DFT results

Si substituting for Al at the Σ3 (112)[1-10] symmetric tilt grain boundary in L12 Al3Sc, 1.22 solute atoms/nm² | r2SCAN | nearest-neighbour Si–Sc spacing (minimum) 2.68 Å | nearest-neighbour Si–Al spacing (minimum) 2.70 Å | Si solute Bader net charge -2.04 e | grain boundary expansion relative to the clean boundary, measured along the boundary normal -0.03 Å